| formula | system | functional | remark | result |
|---|---|---|---|---|
| amorphous In-Ga-Zn oxide (In:Ga:Zn = 1:3:2) | Ga atom (bonded to 4 O and 1 H; to 5 O without the defect; 1.89 Å from the defect) at an O vacancy holding one H (charge -1; as H on metal; the missing O was bonded to 1 In and 2 Ga; nearest metals Ga at 1.8 Å, Ga at 2.0 Å, Ga at 2.8 Å, In at 3.0 Å and Zn at 3.3 Å) | HSE06 on r2SCAN geometries | such values missed their lab check; a learned potential made the glass; metals trap two of the electrons, and in HSE06 such forms are almost never as stable as charge +1; includes a lasting rearrangement of the glass | gallium-71 quadrupolar coupling C_Q 43.5 MHz |
| low-density a-InGaZnO₄ (ρ = 5.53 g/cm³) | Ga atom (bonded to 5 O; to 4 O without the defect; 2.95 Å from the defect) at interstitial H (charge -1; as a hydroxyl; nearest metals Ga at 2.4 Å, In at 2.6 Å, In at 2.7 Å, Ga at 2.7 Å and Ga at 2.9 Å) | LAK on r2SCAN geometries | such values missed their lab check; a learned potential made the glass; metals trap two of the electrons, and in HSE06 such forms are almost never as stable as charge +1 | gallium-71 quadrupolar coupling C_Q -19.6 MHz |
| amorphous In-Ga oxide (In:Ga = 1:5) | Ga atom (bonded to 5 O at 1.85 to 2.08 Å), defect-free, quenched sample 2 | LAK on r2SCAN geometries | such values missed their lab check; a learned potential made the glass | gallium-71 quadrupolar coupling C_Q -12.6 MHz |
| amorphous phase of In-Ga-Zn-O with 5:1:6 cation stoichiometry | Ga atom (bonded to 4 O at 1.82 to 1.89 Å), sample 4, generated by quenching, no defect introduced | r²SCAN | such values missed their lab check; a learned potential made the glass | gallium-71 quadrupolar coupling C_Q 9.2 MHz; quadrupole asymmetry parameter η 0.47 |
| amorphous In-Ga oxide (In:Ga = 1:2) | Ga atom (bonded to 6 O; 3.81 Å from the defect) at interstitial H (charge +1; as a hydroxyl; nearest metals Ga at 2.5 Å, Ga at 2.5 Å, Ga at 2.7 Å, Ga at 3.3 Å and Ga at 3.5 Å) | HSE06 on r2SCAN geometries | such values missed their lab check; a learned potential made the glass | gallium-71 quadrupolar coupling C_Q -26.3 MHz |
| a-GaZnO (Ga:Zn = 1:5) | Ga atom (bonded to 4 O; 3.88 Å from the defect) at an O vacancy holding one H (charge -1; as H on metal; the missing O was bonded to 4 Zn; nearest metals Zn at 1.4 Å, Zn at 1.6 Å, Zn at 1.8 Å, Zn at 2.2 Å and Zn at 3.6 Å) | r²SCAN | such values missed their lab check; a learned potential made the glass; metals trap two of the electrons, and in HSE06 such forms are almost never as stable as charge +1 | gallium-71 quadrupolar coupling C_Q 29.7 MHz; quadrupole asymmetry parameter η 0.62 |
| amorphous Ga₂O₃ (a-Ga₂O₃) | Ga atom (bonded to 5 O; 3.26 Å from the defect) at interstitial H (charge +1; as a hydroxyl; nearest metals Ga at 2.3 Å, Ga at 2.4 Å, Ga at 2.5 Å, Ga at 2.7 Å and Ga at 3.1 Å) | r²SCAN | such values missed their lab check; a learned potential made the glass | gallium-71 quadrupolar coupling C_Q -7.1 MHz; quadrupole asymmetry parameter η 0.70 |
| amorphous In-Ga-Zn oxide (In:Ga:Zn = 4:2:3) | Ga atom (bonded to 4 O; 3.99 Å from the defect) at an O vacancy holding one H (charge +1; as H on metal; the missing O was bonded to 3 In; nearest metals In at 2.0 Å, In at 2.2 Å, In at 2.2 Å, Ga at 3.0 Å and Zn at 3.1 Å) | r²SCAN | such values missed their lab check; a learned potential made the glass | gallium-71 quadrupolar coupling C_Q 23.7 MHz; quadrupole asymmetry parameter η 0.30 |
| a-GaZnO (Ga:Zn = 1:2) | Ga atom (bonded to 4 O; 3.97 Å from the defect) at an O vacancy (charge +2; the missing O was bonded to 4 Zn; nearest metals Zn at 2.2 Å, Zn at 2.6 Å, Zn at 3.0 Å, Ga at 3.1 Å and Zn at 3.2 Å) | r²SCAN | such values missed their lab check; a learned potential made the glass | gallium-71 quadrupolar coupling C_Q 10.3 MHz; quadrupole asymmetry parameter η 0.79 |
| amorphous phase of In-Ga-Zn-O with 3:1:2 cation stoichiometry | Ga atom (bonded to 5 O at 1.84 to 2.24 Å), sample 4, generated by quenching, no defect introduced | HSE06 on r2SCAN geometries | such values missed their lab check; a learned potential made the glass | gallium-71 quadrupolar coupling C_Q 24.2 MHz |
| amorphous In-Ga oxide (In:Ga = 1:1) | Ga atom (bonded to 4 O at 1.82 to 1.90 Å) (the higher in coupling of 2 such), defect-free, quenched sample 4 | r2SCAN with semicore states | such values missed their lab check; a learned potential made the glass | gallium-71 quadrupolar coupling C_Q 26.6 MHz |
| amorphous phase of In-Ga-Zn-O with 1:4:1 cation stoichiometry | Ga atom (bonded to 4 O; 3.53 Å from the defect) at an O vacancy holding one H (charge +1; as H on metal; the missing O was bonded to 1 In and 2 Ga; nearest metals Ga at 1.9 Å, In at 2.5 Å, Ga at 2.9 Å, Ga at 2.9 Å and Ga at 3.3 Å) | HSE06 on r2SCAN geometries | such values missed their lab check; a learned potential made the glass | gallium-71 quadrupolar coupling C_Q 21.8 MHz |